Al3P2As in Pmn21, (100) surface, 3.9 Å film by RPBE (remark: doubtful: it includes the strain energy of another functional's geometry) → surface formation energy 0.55 J/m^2
C₂GeSi₂Sn (11-20) surface in P3m1, 3.5 Å thick by GGA-PBEsol (remark: doubtful: it includes the strain energy of another functional's geometry) → surface formation energy 0.79 J/m^2
tetragonal strontium titanate (1 0 0) surface in I4/mcm, 8.2 Å thick by GGA-PBEsol → surface formation energy 1.13 J/m^2
AlBNSb (11-20) surface in R3m, 10.2 Å thick by PET-OMat-S (machine-learned potential) → surface formation energy 0.30 J/m^2
N₃Sc₂Y (10-10) surface in P-3m1, 11.3 Å thick by GGA-PBE (remark: doubtful: it includes the strain energy of another functional's geometry) → surface formation energy 2.99 J/m^2
CdPbSSe (11-20) surface in R3m, 10.6 Å thick by GGA-PBE → surface formation energy 0.25 J/m^2
FeSi-type ruthenium monosilicide (0 0 1) surface in P2₁3, 7.1 Å thick by PET-MAD-S 1.6 (machine-learned potential) → surface formation energy 2.34 J/m^2
PtSiSr (0 0 1) surface in P2₁3, 6.5 Å thick by PET-MAD-S 1.6 (machine-learned potential) → surface formation energy 1.16 J/m^2
STe₂Zn₃ (0 1 0) surface in Cm, 12.6 Å thick by GGA-PBE → surface formation energy 0.23 J/m^2
TiNiSi in F-43m, (110) surface, 9.8 Å film by MACE-MPA-0 (machine-learned potential) → surface formation energy 2.03 J/m^2
GaIn₂P₃ (1 0 0) surface in I-4m2, 4.1 Å thick by PBE+D3 (remark: doubtful: it includes the strain energy of another functional's geometry) → surface formation energy 0.67 J/m^2
CoF₆FeNa₂ (1 1 0) surface in C2/m, 8.9 Å thick by PET-OMat-S (machine-learned potential) → surface formation energy 0.62 J/m^2
9R-zinc sulfide (11-20) surface, 7.5 Å thick by SevenNet-l3i5 (machine-learned potential) → surface formation energy 0.41 J/m^2
CrMnTe₂ (10-10) surface in P-3m1, 7.1 Å thick by MACE-MPA-0 (machine-learned potential) → surface formation energy 0.31 J/m^2
alpha-alumina (0001) surface, 6.5 Å thick by GGA-PBEsol → surface formation energy 1.67 J/m^2; vs measured: Al2O3 (R-3c): mean surface energy 1 J/m² (from equilibrium with liquid nickel, sessile drop)
As₄Ga₃In₂P (11-20) surface in R3m, 6.1 Å thick by PET-OMAD-S (machine-learned potential) → surface formation energy 0.63 J/m^2
B₄OsRu (1 1 0) surface in Pmm2, 12.2 Å thick by GGA-PBE (remark: doubtful: it includes the strain energy of another functional's geometry) → surface formation energy 2.01 J/m^2
C₂Si (11-20) surface in P3m1, 5.9 Å thick by MACE-MPA-0 (machine-learned potential) → surface formation energy 0.78 J/m^2
iron (Fe) in Fm-3m, (1 1 1) face, 15.7 Å thick by EAM (force field) → surface formation energy 1.43 J/m^2; vs measured: Fe (phase not stated): mean surface energy 1.95 J/m² (crystal-vapour)
BeCd₂Mg₂Te₅ (11-20) surface in R3m, 4.5 Å thick by GGA-PBE → surface formation energy 0.17 J/m^2
GeO₄Si (0 0 1) surface in P2₁/c, 9.4 Å thick by rigid-ion Morse (force field) → surface formation energy 2.06 J/m^2
BaMgC2O6 in R-3m, (11-20) surface, 5.0 Å film by MACE-MPA-0 (machine-learned potential) → surface formation energy 0.81 J/m^2
titanium orthosilicate (TiSiO₄) in Cmmm, (1 0 0) face, 15.6 Å thick by SevenNet-0 (machine-learned potential) → surface formation energy 0.65 J/m^2
rock-salt HfC in Fm-3m, (110) surface, 9.9 Å film by r²SCAN → surface formation energy 3.83 J/m^2; vs measured: HfC (phase not stated): mean surface energy 2.13 J/m² (1723 K, multiphase equilibrium)